[HSE12s] C₅Ta₂WZr₂ in C2/m: density of states within about 0.4 eV of the Fermi level = 0.267 states/eV per atom
[r²SCAN+SOC] C₅GeSi₅Sn in Pm: density of states within about 0.4 eV of the Fermi level = 0.072 states/eV per atom